Calculated properties

Q: What does PBE give for the (110) facet of TaP (I4_1md) (8.3-Å-thick slab)?
A: The work function is 4.00 eV.

Q: What does PBE give for AlGa2YN4 (Pm) (remark: doubtful)?
A: The hole mass (harmonic mean over directions) is 2.886 m_e.